Calculated properties

compound & symmetry & functional & shear modulus (Hill average) [GPa] & Young's modulus (Hill average) [GPa] & Poisson's ratio (Hill average) & longitudinal speed of sound in a polycrystal [km/s] & transverse speed of sound in a polycrystal [km/s] & elastic Debye temperature [K] \\
\hline
W3Ag & P2/m & PET-MAD-S 1.6 (machine-learned potential) & 102.0 & 266.2 & 0.305 & 4.644 & 2.458 & 323.2 \\